When Li2Sr4Al2Ta2ON8 (space group P21/c) is calculated with DFT (r2SCAN), the bulk over shear modulus is 1.67, the longitudinal sound speed is 5.43 km/s, the transverse sound speed is 3.13 km/s, the mean sound speed is 3.48 km/s, the Debye temperature is 421 K and the minimum lattice thermal conductivity is 1.1 W/(m K).